{"compound": "otherwise H-passivated (110) surface of Si", "system": "band of the Ge-Si stretch of SiH3 bonded to Ge (mixed with the motion of the slab's own bonds; one mode per cell) at the reacting site after the step SiH4(g) → SiH3* + H* (at two bonded surface atoms (bare Ge and bare Ge)), cell covering 1.3 square nanometres", "method": "rev-vdW-DF2", "remark": "not checked against measurements; the product may have lower forms", "IR intensity per cell from the dynamic dipole normal to the surface [km/mol]": 0.0}
{"compound": "α-cristobalite SiO2(101) with 4.9 single silanols per nm²", "system": "band of the O-H stretch of weakly hydrogen-bonded OH bonded to Si (the lower in wavenumber of 2 such; one mode per cell) at the reacting site after the step O-H* + HfCl4 → O-HfCl3* + HCl, 1.6 nm² cell", "method": "DFT-PBEsol", "remark": "not checked against measurements; the product may have lower forms; rough, from few k-points", "infrared intensity per cell, sum of the two in-plane polarizations [km/mol]": 790}